* rock-salt KCl (Fm-3m): PBEsol's bands and phonons, by Fröhlich's formula Fröhlich coupling constant α of the more strongly coupled carrier 8.3
* beta-Li₃VO₄: PBEsol's bands and phonons, by Fröhlich's formula Fröhlich coupling constant α of the more strongly coupled carrier 7.0